DFT results

| Formula | Symmetry | System | measured | Functional | E$_{vac}$ − E$_F$ [eV] |
|---|---|---|---|---|---|
| monoclinic ZrCu | Cm | (110) slab, top layer Cu, then Zr and Zr | - | r²SCAN | 4.09 |
| orthorhombic Ba$_2$LaGeSe$_5$ | Cmc2$_1$ | (100) slab, top layer Ba$_2$LaGeSe$_5$, then Ba$_2$LaGeSe$_5$ | - | r²SCAN+rVV10 | 4.32 |
| SmAuSn | P63mc | (0001) surface, ending in half a plane of Sm over Sn | - | r²SCAN | 2.68 |
| L21 GdAg$_2$In | - | (111) slab, top layer a half-occupied layer of Ag, then Gd | - | r²SCAN | 3.34 |
| rhombohedral BaGe$_7$P$_{12}$ | R-3 | (02-21) slab, top layer P, then P | - | r²SCAN | 4.94 |
| Co3Ga2Al | P4/mmm | (100) surface, ending in Ga2Al over 3 Co | - | r²SCAN | 3.88 |
| Sc2Ni3Si | P63/mmc | (0001) surface, ending in 3 Ni over Sc | - | r²SCAN | 4.60 |
| orthorhombic HfCuGe | Pnma | (100) slab, top layer Hf, then Cu | - | r²SCAN | 3.09 |
| tetragonal LaScSb | I4/mmm | (103) slab, top layer Sc, then Sb | - | r²SCAN+rVV10 | 3.29 |
| DyFe₄Al₈ | #139 | (101) facet, Al termination above Al and Fe₂Al₂ | - | r²SCAN | 4.23 |
| AlB2-type BaGa$_2$ | - | (0001) slab, top layer Ba, then 2 Ga | - | r²SCAN | 2.86 |
| triclinic Ca$_{13}$Rh$_2$ | P-1 | (132) slab, top layer Ca$_{13}$Rh$_2$, then Ca$_{13}$Rh$_2$ | - | r²SCAN | 2.88 |
| monoclinic molybdenum dioxide | P2$_1$/c | (010) slab, top layer O, then O and 2 Mo | MoO2 (P21/c): work function = 5.9 eV (photoemission spectroscopy) | r²SCAN | 6.12 |
| rhombohedral Sc$_4$SeS$_2$ | R-3m | (10-17) slab, top layer Sc, then S | - | r²SCAN | 3.11 |
| marcasite-type copper diselenide | - | (100) slab, top layer Se, then Cu | - | r²SCAN | 5.17 |
| tetragonal Eu$_5$Sn$_3$H | I4/mcm | (001) slab, top layer a half-occupied layer of SnH, then 2 Eu | - | r²SCAN | 3.44 |
| NiSbF | Pmmn | (100) surface, ending in half a plane of NiSbF over NiSbF | - | r²SCAN | 4.97 |
| hexagonal ThRhSn | P-62m | (10-10) slab, top layer Sn, then Rh | - | r²SCAN | 4.49 |
| Y2FeAl4Ge2 | I4/mmm | (001) surface, ending in Y over Ge | - | r²SCAN | 3.05 |
| orthorhombic SrAgZn | Imm2 | (101) slab, top layer a half-occupied layer of Ag, then 2 Zn | - | r²SCAN | 3.81 |
| orthorhombic diniobium carbide | Pbcn | (010) slab, top layer Nb$_2$C, then Nb$_2$C | - | r²SCAN | 3.33 |
| tetragonal MgCo$_2$Si | P4/mmm | (001) slab, top layer Co, then Si | - | r²SCAN | 4.07 |
| infinite-layer SrCuO$_2$ | P4/mmm | (001) slab, top layer a half-occupied layer of CuO$_2$, then Sr | - | r²SCAN | 5.87 |
| orthorhombic Li$_4$Si$_2$H | Cmmm | (001) slab, top layer LiSi$_2$, then Li$_3$H | - | r²SCAN | 4.03 |